DFT results

Crystal; Case; Theory; Remark; Et − Ev (+1/-1), 4H-SiC [eV]
H_i near the SiO2/4H-SiC(11-20) interface; amorphous SiO2 layer, 2.2 Å away from interface 1, bonded to 1 oxygen atom(s) when the charge is +1 and 1 when it is -1; HISS; "one site in one model; includes a wider rearrangement of the stack; the defect moves or rebonds away from this site; the H stays a proton, with its electrons on the stack's own atoms; its depth differs with its charge; the same calculation in HSE06 missed its lab check"; 3.28